| crystal | symmetry | method | result |
|---|---|---|---|
| monoclinic KAgHg2Cl6 | No. 15 | r2SCAN+rVV10 | mean atoms-in-molecules (AIM) basin volume for K 20.6 Å^3; mean atoms-in-molecules (AIM) basin volume for Ag 19.4 Å^3; mean atoms-in-molecules (AIM) basin volume for Hg 22.8 Å^3; mean atoms-in-molecules (AIM) basin volume for Cl 29.7 Å^3 |
| EuAu | Pnma | r²SCAN | mean atoms-in-molecules (AIM) basin volume for Eu 21.8 Å^3; mean atoms-in-molecules (AIM) basin volume for Au 32.4 Å^3 |
| Cs2PS5 | P-1 | r2SCAN+rVV10 | mean atoms-in-molecules (AIM) basin volume for Cs 38.2 Å^3; mean atoms-in-molecules (AIM) basin volume for P 10.4 Å^3; mean atoms-in-molecules (AIM) basin volume for S 31.5 Å^3 |
| cubic Ti4Ir2O | No. 227 | r²SCAN | mean atoms-in-molecules (AIM) basin volume for Ti 9.7 Å^3; mean atoms-in-molecules (AIM) basin volume for Ir 24.3 Å^3; mean atoms-in-molecules (AIM) basin volume for O 10.3 Å^3 |
| orthorhombic YPt2Ge | No. 62 | r²SCAN | mean atoms-in-molecules (AIM) basin volume for Y 14.2 Å^3; mean atoms-in-molecules (AIM) basin volume for Pt 22.2 Å^3; mean atoms-in-molecules (AIM) basin volume for Ge 14.3 Å^3 |
| tetragonal Ca5Cu2Cd | No. 140 | r²SCAN | mean atoms-in-molecules (AIM) basin volume for Ca 18.1 Å^3; mean atoms-in-molecules (AIM) basin volume for Cu 37.4 Å^3; mean atoms-in-molecules (AIM) basin volume for Cd 64.4 Å^3 |
| monoclinic Nb2PtSe4S2 | No. 12 | r2SCAN+rVV10 | mean atoms-in-molecules (AIM) basin volume for Pt 20.4 Å^3; mean atoms-in-molecules (AIM) basin volume for Nb 12.4 Å^3; mean atoms-in-molecules (AIM) basin volume for Se 25.0 Å^3; mean atoms-in-molecules (AIM) basin volume for S 24.0 Å^3 |
| triclinic Ca3AlTi2Si3O14F | No. 2 | r²SCAN | mean atoms-in-molecules (AIM) basin volume for Ca 11.8 Å^3; mean atoms-in-molecules (AIM) basin volume for Al 3.2 Å^3; mean atoms-in-molecules (AIM) basin volume for Ti 6.7 Å^3; mean atoms-in-molecules (AIM) basin volume for Si 2.8 Å^3; mean atoms-in-molecules (AIM) basin volume for O 14.2 Å^3; mean atoms-in-molecules (AIM) basin volume for F 11.4 Å^3 |
| monoclinic PtRhSe4 | No. 10 | r2SCAN+rVV10 | mean atoms-in-molecules (AIM) basin volume for Pt 17.9 Å^3; mean atoms-in-molecules (AIM) basin volume for Rh 15.4 Å^3; mean atoms-in-molecules (AIM) basin volume for Se 21.5 Å^3 |
| monoclinic Ba4Sr2La2Co4O15 | No. 9 | r2SCAN+U | mean atoms-in-molecules (AIM) basin volume for Ba 23.5 Å^3; mean atoms-in-molecules (AIM) basin volume for Sr 16.2 Å^3; mean atoms-in-molecules (AIM) basin volume for La 17.2 Å^3; mean atoms-in-molecules (AIM) basin volume for Co 9.3 Å^3; mean atoms-in-molecules (AIM) basin volume for O 14.4 Å^3 |
| tetragonal KPt4B4 | No. 87 | r²SCAN | mean atoms-in-molecules (AIM) basin volume for K 17.0 Å^3; mean atoms-in-molecules (AIM) basin volume for Pt 19.4 Å^3; mean atoms-in-molecules (AIM) basin volume for B 7.4 Å^3 |
| C11H8Br2 | P21 | r2SCAN+rVV10 | mean atoms-in-molecules (AIM) basin volume for C 11.5 Å^3; mean atoms-in-molecules (AIM) basin volume for H 6.1 Å^3; mean atoms-in-molecules (AIM) basin volume for Br 36.2 Å^3 |